r²SCAN with semicore states run on low-density amorphous InGaZnO4 (5.53 g/cm³), Ga atom (bonded to 4 O at 1.84 to 1.87 Å), quenched, defect-free, sample ID 8 (remark: such values missed their lab check; a learned potential made the glass) finished: ⁷¹Ga C_Q = 12.1 MHz